Computed values

Crystal; Symmetry; System; Method; Remark; Result
rhombohedral BiFeO3; R3c; +1.8% shear strain between [1-100] and [11-20]; HSE06 hybrid DFT; -; theoretical band gap 3.5 eV
Y2Ru2Ga3; C2/m; -; SevenNet-l3i5 (machine-learned potential); -; volume 19 Å³ per atom
cubic AlCdCoRh; F4̄3m; -; MACE-MPA-0 (machine-learned potential); without LO-TO splitting; highest zone-center phonon 247 cm⁻¹
rhombohedral HgMg₄Se₂Te₃; R3m; uniaxial strain ε = -1.6% along [112̄0]; r2SCAN meta-GGA; -; theoretical band gap 1.1 eV
BaLi4P2; R-3m; -; SCAN+rVV10; doubtful: the cell isn't fully relaxed; formation energy -1.0 eV per atom
tetragonal Al₈CoPt₂Ru₅; I4/mmm; -2% (100) biaxial strain; GGA-PBEsol; -; "density of states within about 0.4 eV of the Fermi level 0.504 states/eV per atom; energy relative to the unstrained cell 15.06 meV/atom; mean in-plane stress, positive in tension -9.456 GPa"
monoclinic BePSbSn; Cc; same cell size and shape as BeSnPAs; GGA-PBEsol; -; bulk modulus 99 GPa
orthorhombic Ga₄Mo₃; Immm; same cell size and shape as Nb₃Ga₄; r2SCAN meta-GGA; -; theoretical band gap 0.0 eV
rhombohedral HS₂V; R3m; same cell size and shape as TaS₂H; r2SCAN+D3(BJ); -; "mean distance to the nearest neighbour 2.182 Å; mean distance from the V site to its 3 nearest neighbours 1.918 Å"
CoH₂O₂; -; two-dimensional crystal, parallel magnetic moments; rev-vdW-DF2; -; magnetic moment 0.6 μB per atom
monoclinic Ge₇Si₅; Pm; -; PET-MAD-S 1.6 (machine-learned potential); -; lowest optical phonon at the zone centre (negative if imaginary) 64.18 cm⁻¹
AgAlSiO4; I-4; on the lattice of AgAlGeO4; r2SCAN meta-GGA; -; "mean distance to the nearest neighbour 1.767 Å; mean distance from the Si site to its 4 nearest neighbours 1.633 Å"
tetragonal ordered In₀.₆Ga₀.₄P; I4̄m2; -; HSE06 hybrid DFT; -; theoretical band gap 1.7 eV
hexagonal CGaRe₂; P6₃/mmc; -; MS0; -; volume 12 Å³ per atom
trigonal Cd₂Se₃Te₃Zn₄; P3m1; -; r2SCAN meta-GGA; -; volume 28 Å³ per atom
MnPd; P4/mmm; +0.75% uniaxial strain along [001]; rSCAN; -; magnetic moment 0.0 μB per atom
monoclinic As₃Ga₂K₂; P2₁/c; uniaxial strain ε = +2.25% along [100]; GAM; -; electron effective mass 0.16 electron masses
tetragonal Mg₂S₂SeZn; I4mm; -; HSE06 hybrid DFT; -; "theoretical smallest direct gap 2.637 eV; median energy of the optical transitions 6.915 eV"
GaAlPAs; P3m1; -; HSE06 hybrid DFT; -; theoretical band gap 1.9 eV
orthorhombic GeNNb₃; Cmcm; -; PET-OMat-S (machine-learned potential); -; bulk modulus 201 GPa
monoclinic CNS₂Y₄; P2/m; +1.6% (001) biaxial strain; DFT-LDA; -; density of states within about 0.2 eV of the Fermi level 0.222 states/eV per atom
tetragonal F₄Pt; I4₁md; [110] axis strained by +1.5%, remaining dimensions unchanged; BLYP; doubtful; electron effective mass 4.32 electron masses
Ga3Al2N2P3; Cm; -; HSE06 hybrid DFT; -; theoretical smallest direct gap 0.927 eV
cubic CSe₂; Pa3̄; -; rev-vdW-DF2; -; elastic Debye temperature 240.5 K
C6H18BGaO; P21/c; at 2 GPa; rev-vdW-DF2; -; hole mass (harmonic mean over directions) 3.572 m_e
tetragonal AgBaO₄P; I4̄; -; SevenNet-0 (machine-learned potential); -; volume 20 Å³ per atom
trigonal Mg₃S₆Te₂Zn₅; P3m1; -; HISS+SOC; -; theoretical band gap 1.4 eV
orthorhombic Al₃AsInPSb₂; I2₁2₁2₁; -; HSE12s; -; theoretical band gap 1.6 eV
rhombohedral Ni₂Rh₃; R3̄m; -; r2SCAN meta-GGA; -; "density of states within about 0.2 eV of the Fermi level 1.317 states/eV per atom; spin polarisation near the Fermi level -20.07 %; largest spin moment on one atom 0.872 μB"
β-cristobalite SiO2; I-42d; +4.5% shear strain between [100] and [001]; HSE06 hybrid DFT; -; "mean distance to the nearest neighbour 1.609 Å; shortest distance from Si to its first shell of neighbours 1.609 Å; longest distance from Si to its first shell of neighbours 1.611 Å"
hexagonal Co₃Pd; P6̄m2; -; PET-OMat-S (machine-learned potential); -; formation energy 0.1 eV per atom
trigonal AuBa₆Ni; P3̄1c; [11̄00]–[0001] shear strain: +0.75%; GGA-PBEsol; -; "density of states within about 0.4 eV of the Fermi level 0.920 states/eV per atom; energy relative to the unstrained cell 0.067 meV/atom; shear stress 0.061 GPa"